Calculated properties

1. Ba2PtO2F2 in I4/mmm, -3.6% biaxial strain in the (110) plane, other dimensions held: LDA D(E) averaged from about 0.2 eV below to about 0.2 eV above E_F 0.391 states/eV per atom
2. FeGeAl in I4mm: PBEsol+SOC D(E) averaged from about 0.2 eV below to about 0.2 eV above E_F 0.290 states/eV per atom, largest on-site spin moment 1.108 μ_B, magnitude of the largest atomic orbital magnetic moment 0.027 μ_B
3. Co2Ni3Al3 in P4/mmm: SOGGA D(E) averaged from about 0.2 eV below to about 0.2 eV above E_F 1.020 states/eV per atom
4. Ir3AgCu4 in Cm, (001) plane strained biaxially by -1%: HSE06 D(E) averaged from about 0.2 eV below to about 0.2 eV above E_F 0.702 states/eV per atom
5. AlB2-type TaB2 in P6/mmm: WC D(E) averaged from about 0.2 eV below to about 0.2 eV above E_F 0.329 states/eV per atom, Fermi velocity averaged over the Fermi surface 8.806 10⁵ m/s
6. ZrTi5Ga2O2 in Amm2: SCAN+rVV10 D(E) averaged from about 0.2 eV below to about 0.2 eV above E_F 0.611 states/eV per atom
7. hexagonal trinickel nitride, +0.5% [1-100] uniaxial strain: r²SCAN+rVV10 D(E) averaged from about 0.2 eV below to about 0.2 eV above E_F 0.570 states/eV per atom
8. FeRuPt4Ni4 in P4mm, (110) plane strained biaxially by -0.75%: r²SCAN D(E) averaged from about 0.2 eV below to about 0.2 eV above E_F 0.971 states/eV per atom, spin polarization near E_F -41.94 %, largest on-site spin moment 3.102 μ_B
9. AgCu4Mg3Zn in Fmm2: PBEsol D(E) averaged from about 0.2 eV below to about 0.2 eV above E_F 0.288 states/eV per atom
10. Hf2TaNiSi4 in Pmm2: MS2 D(E) averaged from about 0.2 eV below to about 0.2 eV above E_F 0.506 states/eV per atom
11. Pt5CuP in P4/mmm, (001) plane strained biaxially by +1.5%: HSE06 D(E) averaged from about 0.2 eV below to about 0.2 eV above E_F 0.545 states/eV per atom
12. TiTaRe3 in Fmm2, (001) plane strained biaxially by -1.2%: PBEsol D(E) averaged from about 0.2 eV below to about 0.2 eV above E_F 0.615 states/eV per atom, strain-induced change in total energy 6.736 meV per atom, average in-plane normal stress (+ tensile, − compressive) -5.955 GPa